Calculated properties

## hafnium silicate (HfSiO₄) in I4₁/amd, No. 141, (B(Si) + F(O)) complex, charge 0, atom: F with 2 Hf at 2.08 to 2.21 Å, 1 B at 2.25 Å and 2 O at 2.39 to 2.45 Å, part of the defect
HSE06 ΔSCF on r2SCAN geometries results
remark: such values missed their lab check, which had only other elements
core-level F 1s binding-energy shift (relative to F on O's site at charge +1): -3.06 eV

## TiO₂(110) (rutile, clean surface), F atom (in F4Mo; bonded to Mo, and to Ti of the surface) of reacted MoF6 (split into F4MoO (with O from the slab, on O and Ti) and 2 × F (on Ti)), coverage 0.87 per nm²
PBEsol ΔSCF on r2SCAN+rVV10 geometries results
remark: not checked against measurements; other products may be lower
core-level F 1s binding-energy shift (relative to F bonded to Mo in gaseous MoF6): -2.75 eV

## OH-terminated m-ZrO₂(1̄11) (4.5 bridging OH nm⁻²), F atom (bonded to C, and to Zr of the surface) of intact adsorbed hexafluorobutadiene, coverage 0.75 per nm²
r2SCAN ΔSCF on r2SCAN+rVV10 geometries results
remark: not checked against measurements
core-level F 1s binding-energy shift (relative to F bonded to C in gaseous C4F6, 1.31 Å from its heavy neighbour): -3.38 eV
initial-state part of the F 1s shift (relative to F bonded to C in gaseous C4F6, 1.31 Å from its heavy neighbour): -1.40 eV
final-state (screening) part of the F 1s shift (relative to F bonded to C in gaseous C4F6, 1.31 Å from its heavy neighbour): -1.98 eV

## a-HfO₂ with OH coverage of 6.7 nm⁻², F atom (bonded to Ta, and to Hf of the surface; F-Ta 2.05 Å, F-surface Hf 2.15 Å) of intact adsorbed TaF5, coverage 0.84 per nm²
PBEsol ΔSCF on r2SCAN+rVV10 geometries results
remark: not checked against measurements; one small patch, and a learned potential made the glass
core-level F 1s binding-energy shift (relative to F bonded to Ta in gaseous TaF5, a mean over 5 such atoms): -2.75 eV

## fluorinated wurtzite ZnO(101̄0) with 11.9 F per nm², F atom (in F5Mo; bonded to Mo; one of 3 alike) of reacted MoF6 (split into F5MoO (with O from the slab, on Zn) and F (on Zn)), coverage 0.75 per nm²
r2SCAN ΔSCF on r2SCAN+rVV10 geometries results
remark: not checked against measurements; the surface is metastable, as it has a lower form; other products may be lower; less sure, as electrons probably drifted into a level that the hole pulls down
core-level F 1s binding-energy shift (relative to F bonded to Mo in gaseous MoF6): -1.22 eV
final-state (screening) part of the F 1s shift (relative to F bonded to Mo in gaseous MoF6): -1.21 eV

## Ge(100)-(2×1), with one H on each dimer atom, F atom (in HF, which has no bond to the surface; bonded to H; donating an H bond to F) of reacted F2 (split into HF (with H from the slab, with no bond to the surface) and F (on Ge)), coverage 0.78 per nm²
r2SCAN ΔSCF on r2SCAN+rVV10 geometries results
remark: not checked against measurements; other products may be lower
core-level F 1s binding-energy shift (relative to F bonded to F in gaseous F2): -6.10 eV
initial-state part of the F 1s shift (relative to F bonded to F in gaseous F2): -4.00 eV
final-state (screening) part of the F 1s shift (relative to F bonded to F in gaseous F2): -2.10 eV

## bare RuAl (110) substrate, F atom (bonded to Ta, and to Al of the surface) of intact adsorbed TaF5, coverage 1.00 per nm²
PBEsol ΔSCF on r2SCAN+rVV10 geometries results
remark: not checked against measurements
core-level F 1s binding-energy shift (relative to F bonded to Ta in gaseous TaF5, a mean over 5 such atoms, after adding the adsorbate-free surface's work function): -3.55 eV

## α-tin monoxide in P4/nmm, No. 129, (F(O) + V(Sn)) complex, charge -1, atom: F with 3 Sn at 2.27 to 2.34 Å and 4 O at 2.62 to 2.86 Å, part of the defect
r2SCAN ΔSCF results
remark: such values missed their lab check, which had only other elements
core-level F 1s binding-energy shift (relative to F on O's site at charge +1): -0.81 eV
initial-state part of the F 1s shift (relative to F on O's site at charge +1): -0.90 eV
final-state (screening) part of the F 1s shift (relative to F on O's site at charge +1): 0.09 eV

## pristine tungsten (110) substrate, F atom (in F4W; bonded to W, and to W of the surface; F-W 1.99 Å, F-surface W 2.12 Å) of the adsorbed product of the step WF5* → WF4* + F* (earlier: WF6 dissociates at its bond to F), coverage 0.88 per nm²
PBEsol ΔSCF on r2SCAN+rVV10 geometries results
remark: not checked against measurements; the product may have lower forms
core-level F 1s binding-energy shift (relative to F bonded to W in gaseous WF6, after adding the adsorbate-free surface's work function): -3.15 eV